Simulation summary

MS-PBEl predicts that Pd3Pt3Ge8 in P2/m has a density of states within about 0.4 eV of the Fermi level of 0.346 states/eV per atom.

EV93 gives CaFeIrGe2 in #5 a density of states within about 0.4 eV of the Fermi level of 0.586 states/eV per atom, a spin polarisation near the Fermi level of -26.04 % and a largest spin moment on one atom of 2.365 μB.

LAK gives HfSe in #63 a density of states within about 0.4 eV of the Fermi level of 0.297 states/eV per atom.

DFT-HSE06 predicts that Ti8CoIr in #11 (applied [001]–[100] shear of +2.25%) has a density of states within about 0.4 eV of the Fermi level of 0.789 states/eV per atom.

DFT-PBEsol gives LuCu6Se8 in Fm-3m a density of states within about 0.4 eV of the Fermi level of 0.325 states/eV per atom.

BEEF-vdW gives Fe2Ni9Ge in #123 a density of states within about 0.4 eV of the Fermi level of 0.854 states/eV per atom, a spin polarisation near the Fermi level of -48.65 % and a largest spin moment on one atom of 2.952 μB.

DFT-PBEsol gives TaW3Mo4Ru4Pt4 in #71 a density of states within about 0.4 eV of the Fermi level of 0.632 states/eV per atom.

DFT-PBEsol predicts that YSiGe in P63/mmc has a density of states within about 0.4 eV of the Fermi level of 0.541 states/eV per atom and an energy relative to the P6/mmm order of 5.314 meV/atom.

MS-PBEl gives CsMnOsO6 in #162 a density of states within about 0.4 eV of the Fermi level of 0.378 states/eV per atom, a spin polarisation near the Fermi level of 27.80 % and a largest spin moment on one atom of 2.056 μB.

HISS predicts that PtTi in #166 has a density of states within about 0.4 eV of the Fermi level of 0.876 states/eV per atom.

mBEEF predicts that Hf2NbVN4 in #8 has a density of states within about 0.4 eV of the Fermi level of 0.248 states/eV per atom.

MS-B86bl predicts that TiV2NbO8 in P2/m (at 7.5 GPa) has a density of states within about 0.4 eV of the Fermi level of 0.327 states/eV per atom, a spin polarisation near the Fermi level of 93.63 % and a largest spin moment on one atom of 1.390 μB.